PBEsol predicts that NiH3 (Pm-3m) has a bulk elastic modulus of 198 GPa.

SevenNet-l3i5 (machine-learned potential) gives La2Ni4CoSi3 (P-4m2) a bulk elastic modulus of 115 GPa.

PBEsol gives monoclinic Cs2HfF4Cl2 (C2/m, no. 12) a bulk elastic modulus of 15 GPa.

r²SCAN gives tetragonal Ru2CoNiAl4 (P4mm, no. 99) (on the lattice of Ru2PtNiAl4) a bulk elastic modulus of 155 GPa.

PET-OMAD-S+D3(BJ) (machine-learned potential) gives monoclinic ordered Cd0.25Zn0.75S0.75Se0.25 (Cm, no. 8) a bulk elastic modulus of 73 GPa.

EAM (force field) predicts that monoclinic PtAgCu2 (P2/m, no. 10) has a bulk elastic modulus of 127 GPa.

PET-OMat-S (machine-learned potential) gives tetragonal FeCoPt2Ni4 (P-4m2, no. 115) a bulk elastic modulus of 114 GPa.

PET-OMat-S (machine-learned potential) predicts that FeNi9Zn2 (P4/mmm) has a bulk elastic modulus of 177 GPa.